- bare Ir(111), ordered monolayer of the sulfonic acid C12H26O3S (R-SO3H → RSO3* + ½ H2, R = dodecyl), 4.49 molecules per nm², 2 per cell: rev-vdW-DF2 (remark: this kind of calculation missed its lab check) ML thickness (top atom of uncoated substrate to top atom of film, leaving out H) 15.2 angstrom
- rutile SnO2, clean (110) surface, ordered monolayer of the carboxylic acid C12H24O2 (R-COOH → RCOO* + H*, R = undecyl, H* on a surface anion), packing density 2.33 molecules/nm², 1 per supercell: rev-vdW-DF2 (remark: this kind of calculation missed its lab check; sensitive to the slab's thickness) ML thickness (top atom of uncoated substrate to top atom of film, leaving out H) 7.4 angstrom